Calculated properties

Formula; Symmetry; Theory; Result
Sc₄GeAsTe₂; P2/m; r²SCAN; N(EF) with SOC 0.33 per eV per atom
Ca-Ag-Sn compound Ca₂AgSn₂; P4/mbm; r²SCAN; N(EF) with SOC 0.34 per eV per atom
barium magnesium iridium germanide Ba₂MgIr₄Ge₄; Cmcm; r²SCAN; N(EF) with SOC 0.42 per eV per atom
Y₄AlAt₅; C2/m; r²SCAN+rVV10; N(EF) with SOC 0.41 per eV per atom
Co-Pd-Pt compound CoPd₂Pt₆; P-6m2; r²SCAN; N(EF) with SOC 1.18 per eV per atom
GaMo3Te3; P63/m; r²SCAN+rVV10; N(EF) with SOC 0.07 per eV per atom
SrCuNpSe4; P21/m; r²SCAN; N(EF) with SOC 0.43 per eV per atom
Ta-W-Mo compound Ta₃W₂Mo₃; Pmmm; r²SCAN; N(EF) with SOC 0.45 per eV per atom
Cr-Au compound CrAu₅; Amm2; r²SCAN; N(EF) with SOC 0.30 per eV per atom
Ti₃Te₂Se₂; C2/m; r²SCAN; N(EF) with SOC 0.43 per eV per atom
Pd15GaBi4; P4/mmm; r²SCAN; N(EF) with SOC 0.59 per eV per atom
Ba5Hg2Sb4O2; C2/m; r²SCAN+rVV10; N(EF) with SOC 0.09 per eV per atom
In-Ga-Bi compound In₆GaBi₄; P-6m2; r²SCAN+rVV10; N(EF) with SOC 0.39 per eV per atom
Pd-Ag-Au compound Pd₅Ag₅Au₂; C2/m; r²SCAN; N(EF) with SOC 0.32 per eV per atom
HfTi2NbC4; P2/m; r²SCAN; "N(EF) with SOC 0.21 per eV per atom; cohesion energy calculated with SO coupling 7.44 eV atom⁻¹"
Sr-Pt-Bi compound Sr₂Pt₂Bi₃; C2/m; r²SCAN+rVV10; N(EF) with SOC 0.57 per eV per atom
lanthanum iridium zinc germanide LaIrZnGe₂; I-4m2; r²SCAN; N(EF) with SOC 0.55 per eV per atom
CoHf2N2; I4/mmm; r²SCAN; "N(EF) with SOC 0.18 per eV per atom; cohesion energy calculated with SO coupling 6.80 eV atom⁻¹"
RhPdPt; Pmmn; r²SCAN; N(EF) with SOC 1.49 per eV per atom
cerium protactinium plutonium nitride CePa₂Pu₃N₆; C2/m; r²SCAN; N(EF) with SOC 0.46 per eV per atom
Ag-In-Sn compound Ag₃In₂Sn₂; C2/m; r²SCAN; N(EF) with SOC 0.32 per eV per atom
Fe2SnP; Pmmn; r²SCAN; N(EF) with SOC 0.48 per eV per atom
Cs-In-Bi compound CsIn₂Bi₂; I4/mmm; r²SCAN+rVV10; N(EF) with SOC 0.18 per eV per atom
ordered W₀.₅Mo₀.₅Ni₂; Pmmm; r²SCAN; N(EF) with SOC 0.63 per eV per atom